Calculated properties

At the WC level, B$_{N}$ in BaCo$_{2}$N$_{2}$ in I4/mcm, #140 (1 out of 12) shows a density of electronic states g(E) within roughly 0.4 eV on either side of the Fermi level of 0.381 states/eV per atom.
According to DFT (PBEsol), Ge substituting for N in Ba3ZnN2O in P4/mmm (1 in 8) (remark: doubtful: the moment doesn't fit the electron count, so bands are partly filled on this k-mesh) has a theoretical largest energy gap near the Fermi level of 0.456 eV and a theoretical HOMO-LUMO energy gap ΔE$_{HL}$ of 0.000 eV.
According to vdW-DF3-opt2, ordered Hg$_{0.4}$Zn$_{0.6}$Te in Cm, #8 has a theoretical HOMO-LUMO energy gap ΔE$_{HL}$ of 0.000 eV.
At the r2SCAN meta-GGA level, Pb$_{Ge}$ in Ge$_{2}$IrMgSr in I$\bar{4}$m2, #119 (1 out of 10) shows a substitutional energy of 0.87 eV.
According to DFT (PBEsol), AgCo4MnSe8 in F-43m has an atomic volume of 18.1 Å³ per atom.
At the PBEsol+DMFT level, Ag$_{2}$Co$_{7}$Cu in Amm2, #38 shows a maximum long-time d-shell magnetic moment in the paramagnetic phase of 1.170 μ_B, a maximum instantaneous local moment of a d shell of 1.729 μ_B and a quasiparticle mass renormalisation of 2.834.
According to r2SCAN meta-GGA, Ga$_{Ru}$ in AlNbRu$_{2}$ in Fm$\bar{3}$m, #225 (1 out of 16) has a lattice parameter a of 6.162 Å, a doped-site bond distance d$_{avg}$, averaged over the 8 nearest neighbours of 2.701 Å and a volume change per atom of 0.355 %.
At the BEEF-vdW level, Cu$_{Fe}$ in Co$_{5}$Fe in P$\bar{6}$2m, #189 (1 out of 6) shows a density of electronic states g(E) within roughly 0.4 eV on either side of the Fermi level of 1.034 states/eV per atom, a spin polarization P close to the Fermi level of -66.08 %, a net μ$_{spin}$ per cell of 61.63 μ_B and a highest spin magnetic moment among all atomic sites of 2.612 μ_B.
According to DFT (PBEsol), neutral V$_{Se}$ (3-fold site) in AlNaSe$_{2}$ in C2/m, #12 (32-atom supercell, referenced to the pure elements) has a ΔE$_{f}$ of 3.22 eV.
At the r2SCAN+rVV10 level, Ge$_{2}$Ru$_{2}$Sc in I4/mmm, #139 shows a density of electronic states g(E) within roughly 0.4 eV on either side of the Fermi level of 0.515 states/eV per atom.
At the WC level, Li4Cd4TiAg in P4/m shows a density of electronic states g(E) within roughly 0.4 eV on either side of the Fermi level of 0.565 states/eV per atom.
At the r2SCAN meta-GGA level, a neutral P vacancy (next to 4 Ga) in Ga3AlP2As2 in Amm2 (32-atom cell, from the pure elements) shows a ΔE$_{f}$ of 3.87 eV.
According to BEEF-vdW, a neutral Fe vacancy (next to 2 Co, 2 Fe, 6 Ni and 2 Pt) in Fe3CoPtNi3 in Fmmm (32-atom cell, from the pure elements) (remark: doubtful: it includes the strain energy of another functional's geometry) has a ΔE$_{f}$ of 1.38 eV.
At the DFT (PBEsol) level, Ba$_{Na}$ (12-fold site) in Ge$_{3}$Na$_{2}$P$_{3}$ in P$\bar{1}$, #2 (1 out of 8) shows a substitutional energy of -0.59 eV.
According to HSE06 hybrid DFT, P$_{3}$SbSn$_{2}$Sr$_{4}$ in Cm, #8 has an average Sb nearest-neighbor distance of 2.836 Å and an average P nearest-neighbor distance of 2.592 Å.
At the DFT (PBEsol) level, Bi$_{2}$LaSb$_{2}$ in Cmcm, #63 shows an atomic volume of 29.1 Å³ per atom.
At the DFT (PBEsol) level, Li$_{6}$NbO$_{8}$Ta in Pm, #6 shows a static dielectric constant κ of 6.6.
At the DFT (PBEsol) level, HfMgSc$_{2}$ (110) in P4/mmm, #123 (9.0 Å slab) shows a surface formation energy of 1.31 J/m².
According to r2SCAN+SOC, N$_{Te}$ in TeV$_{2}$ in P4/nmm, #129 (1 out of 8) has a density of electronic states g(E) within roughly 0.4 eV on either side of the Fermi level of 0.737 states/eV per atom.
According to HSE06+D3(BJ), neutral V$_{Sn}$ in CdS$_{2}$Sn in P4/mmm, #123 (32-atom supercell, referenced to the pure elements) (remark: doubtful: it includes the strain energy of another functional's geometry) has a ΔE$_{f}$ of 0.84 eV.
At the SevenNet-0 (machine-learned potential) level, In2MnZr2Se6 in C2/m shows an atomic volume of 27.4 Å³ per atom.
According to DFT (PBEsol), Ca$_{La}$ (15-fold site) in La$_{4}$Pd$_{2}$Sn$_{5}$ in C2/m, #12 (1 out of 12) has a density of electronic states g(E) within roughly 0.4 eV on either side of the Fermi level of 0.538 states/eV per atom.
According to MACE-MPA-0 (machine-learned potential), Ag$_{3}$Pt in I4/mmm, #139 has a formation energy per atom of 0.01 eV per atom.
At the r2SCAN meta-GGA level, Bi$_{Sn}$ in PtS$_{8}$Sn$_{2}$Zr in C2/m, #12 (1 out of 4) shows a theoretical HOMO-LUMO energy gap ΔE$_{HL}$ of 0.000 eV.